1. bare Ru(0001), reaction [C7H8N]* + Ru(tmm)(CO)3 → [C7H8N]Ru(tmm)(CO)2* + CO (Ru(tmm)(CO)3 = tricarbonyl(trimethylenemethane)ruthenium) at a full inhibitor layer of p-toluidine (bound by toluidine → C7H8N* + ½ H2; 1.9 per nm²), 1.57 nm² cell: optB88-vdW//r2SCAN+rVV10 (remark: not checked against measurements; an unconfirmed saddle) transition-state energy (relative to the separated reactants) 0.83 eV, activation barrier (from the adsorbed state) 1.46 eV
2. GaN(0001), with OH on three in four of the top Ga atoms and H2O on the rest, tricarbonyl(trimethylenemethane)ruthenium adsorbed, 1.05 nm² cell: transition-state theory on ωB97M-V//r2SCAN+rVV10 (remark: not checked against measurements; the polar slab has an unscreened field; the slab has a lower form) Arrhenius activation energy of molecular desorption (250 °C) 0.41 eV, log10 of the rate constant of molecular desorption in s⁻¹ (150 °C) 12.0, log10 of the rate constant of molecular desorption in s⁻¹ (250 °C) 13.0
3. amorphous SiO2 with 4.1 OH per nm², reaction O-H* + Cu(hfac)2 → O-Cu(hfac)* + Hhfac (Cu(hfac)2 = bis(hexafluoroacetylacetonato)copper) at a full inhibitor layer of (dimethylamino)trimethylsilane (bound by SiMe3(NMe2) + H* → SiC3H9* + C2H7N; 2.8 per nm²), less one molecule per cell,, 1.45 nm² cell, gas at 10 Pa: transition-state theory on rev-vdW-DF2//r2SCAN+rVV10 (remark: not checked against measurements; an unconfirmed saddle; one patch of a glass that a learned potential made; the slab has a lower form; with estimated vibrations) Arrhenius activation energy of the reaction from the adsorbed state (250 °C) 1.30 eV, log10 of the rate constant of the reaction from the adsorbed state in s⁻¹ (250 °C) -0.3, log10 of the reverse rate constant in s⁻¹ (250 °C) 10.8, log10 of the reaction probability per collision (250 °C) -11.8
4. native cobalt oxide, modelled as wurtzite CoO(0001) with 5.7 bridging OH/nm², reaction C2H5O* + H2 → EtOH + H* at a full inhibitor layer of ethanol (bound by EtOH + OH* → C2H5O* + H2O; 5.7 per nm²), 1.40 nm² supercell, gas pressure 10 Pa: transition-state theory on HSE06-D3(BJ)//r2SCAN+rVV10 (remark: r2SCAN+rVV10 missed its lab check on layers' densities and losses; includes a rearrangement of the surface; the loss may only thin the layer; the reference surface relaxed to a lower form) log10 of the net rate per site in s⁻¹, ignoring competing reactions (150 °C) -6.9, log10 of the net rate per site in s⁻¹, ignoring competing reactions (250 °C) -4.1, log10 of the net rate per site in s⁻¹, ignoring competing reactions (350 °C) -2.5, log10 of the net rate per site in s⁻¹, ignoring competing reactions (450 °C) -1.6
5. bare TiN(100), reaction RuCpEt(CO)2 → Ru(C5H5)(CO)2* + Et* (RuCpEt(CO)2 = dicarbonyl(cyclopentadienyl)(ethyl)ruthenium) at a full inhibitor layer of aniline (bound by aniline → C6H6N* + ½ H2; 4.5 per nm²), 1.78 nm² cell, gas at 10 Pa: transition-state theory on rev-vdW-DF2//r2SCAN+rVV10 (remark: not checked against measurements; from a constrained structure, not a true saddle; the final products' energy is unknown; the inhibitors move aside, over an unknown barrier; with estimated vibrations) log10 of the net rate per site in s⁻¹, ignoring competing reactions (150 °C) -51.0, log10 of the net rate per site in s⁻¹, ignoring competing reactions (250 °C) -41.3, log10 of the net rate per site in s⁻¹, ignoring competing reactions (350 °C) -34.7
6. Si(100)-(2×1), with one H on each dimer atom, carrying the product of Ru(chd)(CO)3 → Ru(chd)(CO)2* + CO, reaction RuH(chd)(CO)2* + H2 → RuH(chd)(CO)(H2)* + CO, 1.18 nm² periodic slab model: r2SCAN+rVV10 (remark: other bonds change too) length of the new Ru-H bond in the product 1.76 Å
7. clean distorted cubic-phase TaN(100), reaction SiMe3(NMe2) → C5H14NSi* + H* (by C-H scission, on the surface's metal atoms; SiMe3(NMe2) = (dimethylamino)trimethylsilane), 1.54 nm² supercell, gas pressure 10 Pa: transition-state theory on rev-vdW-DF2//r2SCAN+rVV10 (remark: this method missed its lab check on sticking probabilities; a structure isn't fully relaxed; its electronic state is in doubt; the ideal slab's distortion is peculiar to this cell) Arrhenius activation energy of the reaction from the adsorbed state (250 °C) 0.60 eV, log10 of the rate constant of the reaction from the adsorbed state in s⁻¹ (250 °C) 6.7, log10 of the reverse rate constant in s⁻¹ (250 °C) -3.6, log10 of the reaction probability per collision (250 °C) -3.5
8. amorphous HfO2 with 6.7 OH per nm², reaction Mo(cht)(CO)3 → Mo(cht)(CO)2* + CO (Mo(cht)(CO)3 = tricarbonyl(cycloheptatriene)molybdenum), 1.19 nm² cell, gas at 10 Pa: transition-state theory on r2SCAN+rVV10 (remark: this method missed its lab check on sticking probabilities; one patch of a glass that a learned potential made; the saddle may be that of another motion) Arrhenius activation energy of the reaction from the adsorbed state (250 °C) 1.60 eV, log10 of the prefactor of the reaction from the adsorbed state in s⁻¹ (250 °C) 12.0, log10 of the rate constant of the reaction from the adsorbed state in s⁻¹ (250 °C) -3.4, log10 of the reverse rate constant in s⁻¹ (250 °C) 6.6, log10 of the reaction probability per collision (250 °C) -11.1
9. amorphous MoO3 with 4.1 OH per nm² (a model of molybdenum's native oxide), reaction Ru(tmm)(CO)3 → Ru(tmm)(CO)2* + CO (Ru(tmm)(CO)3 = tricarbonyl(trimethylenemethane)ruthenium) at a full inhibitor layer of acetic acid (bound by AcOH + OH* → C2H3O2* + H2O; 4.1 per nm²), 1.46 nm² cell: rev-vdW-DF2//r2SCAN+rVV10 (remark: not checked against measurements; from a constrained structure, not a true saddle; one patch of a glass that a learned potential made; the reference layer relaxed to a lower form) shift of the transition-state energy by the inhibitor (inhibited less uninhibited surface, each at its best site) 0.38 eV
10. clean CoSi₂(111) surface with Si-Co-Si trilayer termination, tetrakis(dimethylamido)hafnium adsorbed on a full inhibitor layer of aniline (bound by aniline → C6H6N* + H*; 3.6 per nm²), less one molecule per cell,, 1.10 nm² periodic slab model: optB88-vdW//r2SCAN+rVV10 (remark: not checked against measurements) molecular adsorption energy (negative if bound) -1.21 eV
11. bare copper(111), reaction CoCp(CO)2 → Co(C5H5)(CO)* + CO* (CoCp(CO)2 = dicarbonyl(cyclopentadienyl)cobalt), 0.88 nm² supercell, gas pressure 10 Pa: transition-state theory on rev-vdW-DF2//r2SCAN+rVV10 (remark: this method missed its lab check on sticking probabilities; a structure isn't fully relaxed) Arrhenius activation energy of the reaction from the adsorbed state (250 °C) 0.30 eV, log10 of the rate constant of the reaction from the adsorbed state in s⁻¹ (250 °C) 10.2, log10 of the reverse rate constant in s⁻¹ (250 °C) 8.1, log10 of the forward rate per site in s⁻¹, ignoring the reverse reaction (250 °C) 4.1
12. bare W(110), reaction Si2Cl6 → Si(SiCl3)Cl2* + Cl* at a full inhibitor layer of butanethiol (bound by BuSH → C4H9S* + ½ H2; 6.1 per nm²), less one molecule per cell,, 1.48 nm² cell, gas at 10 Pa: transition-state theory on r2SCAN+rVV10 (remark: not checked against measurements; from a constrained structure, not a true saddle; the reference layer relaxed to a lower form; the top may be a constrained point on the way into the layer; with estimated vibrations) Arrhenius activation energy of the reaction from the adsorbed state (400 °C) 0.97 eV, log10 of the prefactor of the reaction from the adsorbed state in s⁻¹ (400 °C) 12.4, log10 of the rate constant of the reaction from the adsorbed state in s⁻¹ (400 °C) 5.1, log10 of the forward rate per site in s⁻¹, ignoring the reverse reaction (400 °C) -4.6
13. bare platinum(111), reaction C6H15O3Si* + H2O → Si(nPr)(OMe)3 + OH* at a full inhibitor layer of trimethoxy(propyl)silane (bound by Si(nPr)(OMe)3 → SiC6H15O3* + ½ H2; 1.8 per nm²), 1.67 nm² supercell, gas pressure 10 Pa: transition-state theory on rev-vdW-DF2//r2SCAN+rVV10 (remark: r2SCAN+rVV10 missed its lab check on layers' densities and losses) Arrhenius activation energy of the reaction from the adsorbed state (250 °C) 1.44 eV, log10 of the rate constant of the reaction from the adsorbed state in s⁻¹ (250 °C) -1.7, log10 of the reverse rate constant in s⁻¹ (250 °C) 4.9, Arrhenius activation energy of desorption of the gaseous product (250 °C) 1.02 eV, log10 of the rate constant of desorption of the gaseous product in s⁻¹ (250 °C) 9.2, log10 of the reaction probability per collision (250 °C) -13.9
14. amorphous Si3N4 with 4.3 NH2 and 4.3 NH per nm², reaction N-H* + SiHCl3 → N-SiHCl2* + HCl, 1.16 nm² cell, gas at 10 Pa: transition-state theory on HSE06-D3(BJ)//r2SCAN+rVV10 (remark: r2SCAN+rVV10 missed its lab check on sticking probabilities; a lower path may exist; an adduct forms first, over the path's highest saddle; its edge-sharing tetrahedra may be unusually reactive; one patch of a glass that a learned potential made; the slab has a lower form) log10 of the reaction probability per collision (250 °C) -2.0
15. bare molybdenum(110), reaction MoO2Cl2 → MoO2Cl2* (between the inhibitors) at a full inhibitor layer of octylphosphonic acid (bound by OctPO3H2 → PC8H18O3* + ½ H2; 5.9 per nm²), less one molecule per cell,, 1.54 nm² supercell, gas pressure 10 Pa: transition-state theory on optB88-vdW//r2SCAN+rVV10 (remark: not checked against measurements; a product has no bond to the surface, and might desorb; from a constrained structure, not a true saddle; other bonds change too; the reference layer relaxed to a lower form; the top may be a constrained point on the way into the layer; with estimated vibrations) log10 of the reverse rate constant in s⁻¹ (400 °C) -8.5
16. a-Al₂O₃ with a surface OH coverage of 7.2 per nm², reaction O-H* + MoO2Cl2 → O-MoO2Cl* + HCl at a full inhibitor layer of (dimethylamino)dimethyl(octyl)silane (bound by SiMe2(nOct)(NMe2) + H* → SiC10H23* + C2H7N; 2.7 per nm²), 1.11 nm² periodic slab model: optB88-vdW//r2SCAN+rVV10 (remark: not checked against measurements; an unconfirmed saddle; one patch of a glass that a learned potential made; the slab has a lower form) transition-state energy (relative to the separated reactants) 0.75 eV, activation barrier (from the adsorbed state) 1.57 eV
17. hydroxylated rutile SnO2(110), with 4.7 terminal OH and 4.7 bridging OH per nm², reaction O-H* + Ru(dmbd)(CO)3 → O-Ru(CO)3(dmbd·H)* (Ru(dmbd)(CO)3 = tricarbonyl(2,3-dimethylbutadiene)ruthenium), 1.29 nm² cell, gas at 10 Pa: transition-state theory on HSE06-D3(BJ)//r2SCAN+rVV10 (remark: r2SCAN+rVV10 missed its lab check on sticking probabilities; other bonds change too; sensitive to the slab's thickness; the saddle may be that of another motion; with estimated vibrations) Arrhenius activation energy of the reaction from the adsorbed state (250 °C) 1.24 eV, log10 of the rate constant of the reaction from the adsorbed state in s⁻¹ (250 °C) -0.1, log10 of the reverse rate constant in s⁻¹ (250 °C) 4.5, log10 of the forward rate per site in s⁻¹, ignoring the reverse reaction (250 °C) -7.8
18. bare Co(0001), MoCl5 adsorbed on a full inhibitor layer of trimethoxy(propyl)silane (bound by Si(nPr)(OMe)3 → SiC6H15O3* + ½ H2; 1.4 per nm²), 1.47 nm² cell, gas at 10 Pa: transition-state theory on r2SCAN+rVV10 (remark: not checked against measurements; with estimated vibrations) log10 of the equilibrium fractional coverage by the intact molecule, ignoring reactions (400 °C) 0.0
19. Cu2O(100) with 5.6 bridging OH per nm² (a model of copper's native oxide), carrying the product of O-H* + Ru(EtCp)(dmpd) → O-Ru(EtCp)* + Hdmpd, reaction Ru(EtCp)* + H2 → RuH(EtCp)* + H* (with that H on an atom that held the fragment), 1.43 nm² cell, gas at 10 Pa: transition-state theory on r2SCAN+rVV10 (remark: not checked against measurements; the precursor's own reaction is doubtful; the product can fall back, so it assumes a further step that takes 1 s) log10 of the net rate per site in s⁻¹, ignoring competing reactions (150 °C) -9.8, log10 of the net rate per site in s⁻¹, ignoring competing reactions (250 °C) -9.9, log10 of the net rate per site in s⁻¹, ignoring competing reactions (350 °C) -9.9, log10 of the net rate per site in s⁻¹, ignoring competing reactions (450 °C) -10.0
20. Si₀.₅Ge₀.₅(100) whose mixed Si-Ge dimers bear OH on Si and H on Ge, on alternating sides of the row, reaction MoF6 → MoF6* (in which the surface's Si-Ge bond parts), 1.22 nm² supercell, gas pressure 10 Pa: transition-state theory on HSE06-D3(BJ)//r2SCAN+rVV10 (remark: r2SCAN+rVV10 missed its lab check on sticking probabilities; a spin crossing wasn't calculated; its electronic state is in doubt; one random arrangement of the alloy; other bonds change too; the path was followed in a higher electronic state; with estimated vibrations) log10 of the reverse rate constant in s⁻¹ (250 °C) -7.9
21. OH-terminated hexagonal La₂O₃(0001) at a coverage of 10.0 OH nm⁻², reaction [C4H9S]* + HfCl4 → Cl* + [C4H9S]HfCl3 at a full inhibitor layer of butanethiol (bound by BuSH + OH* → C4H9S* + H2O; 5.8 per nm²), 1.20 nm² supercell, gas pressure 10 Pa: transition-state theory on ωB97M-V//r2SCAN+rVV10 (remark: not checked against measurements; a higher saddle may lie on the way; from a constrained structure, not a true saddle; other bonds change too; the slab has a lower form; the surface has many forms, and lower ones may exist; with estimated vibrations) log10 of the rate constant of the reaction from the adsorbed state in s⁻¹ (250 °C) -8.8
22. bare NiAl(110) surface, reaction [C4H9S]* + HfCl4 → Cl* + [C4H9S]HfCl3 at a full inhibitor layer of butanethiol (bound by BuSH → C4H9S* + ½ H2; 6.5 per nm²), less one molecule per cell,, 0.92 nm² supercell, gas pressure 10 Pa: transition-state theory on optB88-vdW//r2SCAN+rVV10 (remark: not checked against measurements; a structure isn't fully relaxed; from a constrained structure, not a true saddle; the final products' energy is unknown; the reference layer relaxed to a lower form; the top may be a constrained point on the way into the layer; with estimated vibrations) log10 of the net rate per site in s⁻¹, ignoring competing reactions (150 °C) -37.8, log10 of the net rate per site in s⁻¹, ignoring competing reactions (250 °C) -30.6, log10 of the net rate per site in s⁻¹, ignoring competing reactions (350 °C) -25.6